{"formula": "Pca2₁ ZrO₂ with 6.25% In on cation sites, compensated by vacancies on 1.56% of O sites", "case": "lattice-matched to the polar phase's (001) plane under 0% biaxial strain, own minimum-energy orientation, cation disorder from a single Zr₃₀In₂O₆₃ SQS", "xc": "r²SCAN+rVV10", "average AIM (Bader) charge of In [e]": 2.00, "average AIM (Bader) charge of Zr [e]": 2.69, "average AIM (Bader) charge of O [e]": -1.34}